Simulation summary

At the r²SCAN level, Ag at the Mo/β-Si₃N₄ coincidence phase boundary, (110) plane of Mo against (0001) plane of β-Si₃N₄ (lowest-energy site, one solute atom per 1.05 nm², 15:2 surface unit cell match, twist angle 19.5°, Si₃N₄ strain 3.6% and 1.5%) (remark: an idealized interface, with no sites tried inside the Si3N4) shows a shortest Ag-N distance from the solute of 2.74 Å, a shortest Ag-Mo distance from the solute of 2.76 Å, a shortest Ag-Si distance from the solute of 3.01 Å, a Bader charge of the Ag solute of -0.25 e and a Voronoi volume of the Ag solute of 18.3 Å³.